DFT results

When MnAu$_{7}$In$_{2}$Sb$_{2}$ in No. 139 is calculated with r2SCAN, the largest spin moment within a sphere is 4.37 μB.

We ran r2SCAN+U+rVV10 on Li$_{2}$SrMnCl$_{8}$ in No. 2 and found that its largest spin moment within a sphere is 3.16 μB.

We ran r2SCAN+U+rVV10 on (NH$_{4}$)$_{2}$Cu(PO$_{3}$F)$_{2}$·2H$_{2}$O in No. 12 and found that its largest spin moment within a sphere is 0.79 μB.

We ran r2SCAN on CaCo$_{4}$B in No. 191 and found that its largest spin moment within a sphere is 2.09 μB and its best other order less best altermagnet is -150 meV per magnetic atom.

We ran r2SCAN+U on Ba2AmWO6 in C2/m and found that its largest spin moment within a sphere is 5.32 μB.

We ran r2SCAN+rVV10 on Mn$_{2}$TiSe$_{6}$ in No. 12 and found that its largest spin moment within a sphere is 3.16 μB.

We ran r2SCAN on YSc$_{4}$Zr in No. 38 and found that its largest spin moment within a sphere is 0.27 μB.

We ran r2SCAN+rVV10 on MnInZrTe$_{3}$ in No. 63 and found that its largest spin moment within a sphere is 4.03 μB.